hybrid DFT (HSE06) run on Si-I, Pd on a lattice site (remark: less sure for a partly filled d or f shell) finished: transition level above valence band (+1/0) = 0.38 eV, transition level below conduction band (+1/0) = 0.77 eV [expt.: Si (Fd-3m): defect level above the valence band 0.33 eV (for Pd, donor, substitutional)]
hybrid DFT (HSE06) run on rutile GeO₂ [P4₂/mnm], Cu interstitial (remark: a lower state may be missing; less sure for a partly filled d or f shell; the host's gap may be too narrow; this method missed its lab check) finished: transition level above valence band (+2/+1) = 2.58 eV, transition level below conduction band (+2/+1) = 1.20 eV
r2SCAN+rVV10 on r2SCAN geometries run on tantalum interstitial in amorphous Si₃N₄, mean over cells' lowest sites (remark: not checked against measurements; a learned potential made the glass; the guest binds to a flaw of the glass in some cells; charge or spin leaves the guest in some cells) finished: transition level above valence band (+1/0) = 1.84 eV
G0W0 from r2SCAN + r2SCAN+rVV10 relaxation energies run on Al4Sb3As [P-43m], Pb on Al's site, an ordered alloy (remark: spin-orbit coupling matters here, and is left out; not converged with the cell's size; not checked against measurements) finished: transition level above valence band (+1/0) = 1.11 eV
DD-r2SCAN run on bixbyite In₂O₃ [Ia-3], complex formed by a N-on-O substitution and a H interstitial, net spin 0 μB at charge +2 and 1 μB at charge +1, in a metastable form at charge +2 (remark: one charge is never the lowest (negative U)) finished: transition level above valence band (+2/+1) = 1.37 eV, transition level below conduction band (+2/+1) = 2.15 eV
DD-r2SCAN run on tetragonal rutile O₂Sn, complex formed by an Al-on-Sn substitution and a Ta-on-Sn substitution, in its lowest form at each charge (remark: not checked against measurements) finished: transition level above valence band (+1/0) = 1.01 eV, pressure coefficient of the transition level's height above the valence band (+1/0) = -7 meV/GPa, pressure coefficient of the transition level's depth below the conduction band (+1/0) = 61 meV/GPa
r2SCAN+rVV10 with HSE06 band edges run on ordered GeSe₀.₂₅S₀.₇₅ [P-1], Al-on-Ge substitution, an ordered alloy, on the 2i site with 3 S neighbours at a mean 2.44 Å (remark: a charge may not be stable; this method missed its lab check) finished: transition level above valence band (+1/0) = 0.67 eV, transition level below conduction band (+1/0) = 0.95 eV, transition level above valence band (0/-1) = 0.84 eV, transition level below conduction band (0/-1) = 0.77 eV
DFT (r2SCAN) run on m-HfO₂, complex formed by a Ti-on-Hf substitution and a Li interstitial, net spin 1 μB at charge +2 and 0 μB at charge +1 (remark: the same atoms are lower as another defect; one charge would lose its carrier to a band; the host itself traps this carrier about as well; this method missed its lab check) finished: transition level above valence band (+2/+1) = -0.33 eV, transition level below conduction band (+2/+1) = 4.91 eV
DD-RSH-CAM + a hydrogenic model with r2SCAN's band mass run on paraguanajuatite (Bi₂Se₃), Zr-on-Bi substitution (remark: spin-orbit coupling matters here, and is left out; less sure for a partly filled d or f shell; this method missed its lab check) finished: transition level above valence band (+1/0) = 0.75 eV, transition level below conduction band (+1/0) = 0.00 eV
DD-r2SCAN run on wurtzite OZn [P6₃mc], Se-on-O substitution, net spin 0 μB at charge +2 and 1 μB at charge +1 finished: transition level above valence band (+2/+1) = 0.58 eV, transition level below conduction band (+2/+1) = 2.77 eV
hybrid DFT (HSE06) run on ordered ZnSe₀.₂₅S₀.₇₅ [P-43m], Mg interstitial, an ordered alloy (remark: a lower state may be missing; the guest may have taken a host atom's site; the host's gap may be too narrow; this method missed its lab check) finished: transition level above valence band (+2/0) = 2.55 eV, transition level below conduction band (+2/0) = 0.48 eV
r2SCAN with HSE06 band edges run on alpha-AlF₃, Ar interstitial (remark: a lower state may be missing; the carriers may be the host's own; a charge may not be stable; the host's gap may be too narrow) finished: transition level above valence band (+1/0) = 1.46 eV, transition level below conduction band (+1/0) = 9.06 eV
hybrid DFT (HSE06) run on C adatom on free-standing monolayer 2H-MoS₂ (remark: at one charge the adatom has sunk in, nearly as a split interstitial; the same atoms are lower as another defect; such values missed their lab check) finished: transition level above valence band (+1/0) = 0.78 eV, transition level below conduction band (+1/0) = 1.44 eV, transition level relative to the vacuum level (+1/0) = -5.60 eV
HISS run on zinc blende CdTe [F-43m], Pd-on-Cd substitution, net spin 2 μB at charge 0 and 1 μB at charge -1 (remark: this method missed its lab check) finished: transition level above valence band (0/-1) = 0.75 eV, transition level below conduction band (0/-1) = 1.10 eV
DD-r2SCAN run on wurtzite GaN [P6₃mc], complex formed by a Sc-on-Ga substitution and a Ga vacancy, in its lowest form at each charge (remark: not checked against measurements) finished: transition level above valence band (-1/-2) = 2.14 eV, pressure coefficient of the transition level's height above the valence band (-1/-2) = 3 meV/GPa, pressure coefficient of the transition level's depth below the conduction band (-1/-2) = 35 meV/GPa
hybrid DFT (HSE06) run on theta-Al₂O₃, F-on-O substitution, on the O site with 3 Al neighbours at a mean 1.79 Å, net spin 1 μB at charge 0 and 0 μB at charge -1, in a metastable form at charge -1 (remark: one charge is never the lowest (negative U)) finished: transition level above valence band (0/-1) = 5.85 eV, transition level below conduction band (0/-1) = 0.73 eV
DD-r2SCAN run on C [Fd-3m], complex formed by N on a lattice site and S on a lattice site, in its lowest form at each charge finished: transition level above valence band (+2/+1) = 0.80 eV, pressure coefficient of the transition level's height above the valence band (+2/+1) = 3 meV/GPa, pressure coefficient of the transition level's depth below the conduction band (+2/+1) = 2 meV/GPa
DFT (r2SCAN) run on zinc blende AlAs, Al-on-As antisite defect, net spin 2 μB at charge +2 and 3 μB at charge +1 (remark: one charge is never the lowest (negative U); one charge would lose its carrier to a band; this method missed its lab check) finished: transition level above valence band (+2/+1) = -0.14 eV, transition level below conduction band (+2/+1) = 1.95 eV
r2SCAN with HSE06 band edges run on ordered In₀.₂₅Al₀.₇₅As [P-43m], P-on-Al substitution, an ordered alloy finished: transition level above valence band (+2/+1) = 0.73 eV, transition level below conduction band (+2/+1) = 1.42 eV, transition level above valence band (+1/0) = 1.11 eV, transition level below conduction band (+1/0) = 1.04 eV, transition level above valence band (0/-1) = 1.73 eV, transition level below conduction band (0/-1) = 0.42 eV
hybrid DFT (HSE06) run on ordered Mg₀.₂₅Zn₀.₇₅Se [P-43m], H-on-Se substitution, an ordered alloy (remark: the host's gap may be too narrow; this method missed its lab check) finished: transition level above valence band (+1/-1) = 2.23 eV, transition level below conduction band (+1/-1) = 0.40 eV
r2SCAN with HSE06 band edges run on ordered In₀.₂₅Al₀.₇₅P [P-43m], Nb-on-In substitution, an ordered alloy (remark: less sure for a partly filled d or f shell; the host's gap may be too narrow) finished: transition level above valence band (+2/+1) = 0.47 eV, transition level below conduction band (+2/+1) = 1.93 eV, transition level above valence band (+1/0) = 1.02 eV, transition level below conduction band (+1/0) = 1.38 eV
G0W0 from r2SCAN + r2SCAN relaxation energies run on cubic CdS [F-43m], Pd interstitial (remark: a lower state may be missing; less sure for a partly filled d or f shell; not converged with the cell's size; not checked against measurements) finished: transition level above valence band (+1/0) = 1.19 eV
DD-r2SCAN run on 4H-CSi, complex formed by a Sc-on-Si substitution and a C self-interstitial, on the quasi-cubic site of Si, net spin 0 μB at charge +3 and 1 μB at charge +2 (remark: the same atoms are lower as another defect; one charge is never the lowest (negative U); an unsure charge correction) finished: transition level above valence band (+3/+2) = 0.35 eV, transition level below conduction band (+3/+2) = 3.15 eV
DFT (r2SCAN) run on zircon-type HfO₄Si, Mn-on-Hf substitution, net spin 5 μB at charge +2 and 4 μB at charge +1 (remark: the spin is unsure; one charge would lose its carrier to a band; this method missed its lab check) finished: transition level above valence band (+2/+1) = -0.51 eV, transition level below conduction band (+2/+1) = 6.50 eV
hybrid DFT (HSE06) run on cubic AsGa, complex formed by an As-on-Ga antisite defect and a Cu-on-Ga substitution, in its lowest form at each charge finished: transition level above valence band (+1/0) = 0.05 eV, pressure coefficient of the transition level's height above the valence band (+1/0) = -5 meV/GPa, pressure coefficient of the transition level's depth below the conduction band (+1/0) = 122 meV/GPa
HISS run on Ge-I, complex formed by Al on a lattice site and Ga on a lattice site, net spin 1 μB at charge -1 and 0 μB at charge -2 (remark: the pair isn't bound at some charges; this method missed its lab check) finished: transition level above valence band (-1/-2) = 0.40 eV, transition level below conduction band (-1/-2) = 0.66 eV
DFT (r2SCAN) run on tin interstitial in amorphous TiO₂, mean over cells' lowest sites (remark: not checked against measurements; a learned potential made the glass; a charge between them is left out, as it didn't stay on the guest) finished: transition level above valence band (+4/+2) = 2.37 eV
hybrid DFT (HSE06) run on t-O₂Zr, Mn-on-Zr substitution (remark: less sure for a partly filled d or f shell; a charge may not be stable; the host's gap may be too narrow; this method missed its lab check) finished: transition level above valence band (+3/+2) = 0.12 eV
DD-PBE0 on r2SCAN geometries run on one extra Ge atom in amorphous SiC:H containing 42% H, mean over cells' lowest sites (remark: not checked against measurements; the glass is a bond-switching model; a charge between them is left out, as it didn't stay on the guest) finished: transition level above valence band (+2/0) = 0.67 eV
DD-RSH-CAM run on CN₄Si₂ [Aea2], Ga-on-Si substitution (remark: the carriers may be the host's own; a charge may not be stable; this method missed its lab check) finished: transition level above valence band (+1/0) = 0.91 eV, transition level below conduction band (+1/0) = 6.54 eV
dielectric-dependent range-separated hybrid r2SCAN run on S on Se's site beside a vacancy of Se in the same plane in free-standing monolayer 2H-WSe2 (remark: such values missed their lab check) finished: transition level above valence band (0/-1) = 1.95 eV, transition level below conduction band (0/-1) = 0.63 eV, transition level relative to the vacuum level (0/-1) = -3.82 eV
PBEsol on r2SCAN geometries run on rhodium interstitial in amorphous GeSe₂, mean over cells' lowest sites (remark: not checked against measurements; a learned potential made the glass; the guest binds to a flaw of the glass in some cells; charge or spin leaves the guest in some cells; a charge between them is left out, as it didn't stay on the guest; inside a band) finished: transition level above valence band (+3/+1) = -0.79 eV